compound; observed; functional; band offset VBM(film) − VBM(substrate) [eV]; band offset CBM(film) − CBM(substrate) [eV]
cubic NaBr(100) with a cubic CsF(100) overlayer; -; r²SCAN+rVV10 with HSE06 band edges; -2.81; -0.804
P63mc CdBr2(0001) [4H polytype] on P-3m1 La2O2S(0001), fit 2; -; r²SCAN+rVV10 with HSE06 band edges; -2.24; -2.43
α-CaF2(111) with an antifluorite Na2O(111) overlayer; -; r²SCAN+rVV10 with HSE06 band edges; 4.13; -1.77
t-HfO2(001) with a cubic LiBr(100) overlayer; -; r²SCAN+rVV10 with HSE06 band edges; 2.01; 1.84
P42/ncm AuI(001) on Pbam PbZrO3(001); -; r²SCAN+rVV10 with HSE06 band edges; 0.591; -0.841
orthorhombic MoO3(100) with a palmierite-type Ba3V2O8(01-12) overlayer; -; r²SCAN+rVV10 with HSE06 band edges; 1.94; 4.08
cubic ZnSe(100) with a TiO2(100) (P42/mnm) overlayer; -; r²SCAN+rVV10 with HSE06 band edges; -2.77; -1.74
trigonal MgBr2(0001) with a trigonal SnSe2(0001) overlayer, fit 2; -; r²SCAN+rVV10 with HSE06 band edges; 1.49; -2.70
TiO2(110) (P42/mnm) with a trigonal MgBr2(0001) overlayer; -; r²SCAN+rVV10 with HSE06 band edges; 0.162; 2.25
P42/mnm MgF2(100) on C2/m Zn2V2O7(021), fit 3; -; r²SCAN+rVV10 with HSE06 band edges; -2.35; 3.83
rhombohedral LiRhO2(0001) with a tetragonal MgF2(101) overlayer; -; r²SCAN+rVV10 with HSE06 band edges; -6.36; -0.107
monoclinic Y2SiO5(10-1) with a cubic KBr(100) overlayer; -; r²SCAN+rVV10 with HSE06 band edges; 0.306; -0.738
wurtzite-derived Zn2PN3(100) with an orthorhombic MgSiN2(010) overlayer; -; r²SCAN+rVV10 with HSE06 band edges; -0.237; 1.14
NaCl-type LiI(100) with a cubic InSb(100) overlayer; -; r²SCAN+rVV10 with HSE06 band edges; 2.14; -2.73
InSe(0001) (P63/mmc) with an anti-K2NiF4-type Ca4P2O(101) overlayer; -; r²SCAN+rVV10 with HSE06 band edges; 0.462; 1.38
Fm-3m CaF2(111) on P212121 BeO2H2(001); -; r²SCAN+rVV10 with HSE06 band edges; -2.13; -0.245
F-43m GaP(111)B on F-43m AlP(111)A, fit 3; the interface of AlP with GaP (zincblende): valence band offset = 0.55 eV (GaP's edge is the higher); r²SCAN+rVV10 with HSE06 band edges; 0.689; 0.637
R-3 ZnSnF6(01-12) on R-3c InF3(01-12); -; r²SCAN+rVV10 with HSE06 band edges; 0.669; 0.557
tetragonal SnO2(110) with a hexagonal ZnO(10-10) overlayer; the interface of ZnO with SnO2: valence band offset = 0 eV (in size); r²SCAN+rVV10 with HSE06 band edges; 0.748; 0.417
hexagonal MoSe2(0001) with a trigonal HfS2(0001) overlayer; -; r²SCAN+rVV10 with HSE06 band edges; -1.50; -1.05
tetragonal KInTe2(211) with a cubic NaCl(110) overlayer; -; r²SCAN+rVV10 with HSE06 band edges; -2.93; 2.15
4H SiC(10-10) with a yellow TlI(010) overlayer; -; r²SCAN+rVV10 with HSE06 band edges; 0.516; -0.376
Fm-3m SrO(100) on P41212 MgAs4(100); -; r²SCAN+rVV10 with HSE06 band edges; -2.20; 1.17
rhombohedral AgScO2(01-12) with a rhombohedral AgInO2(01-12) overlayer; -; r²SCAN+rVV10 with HSE06 band edges; 0.113; -1.79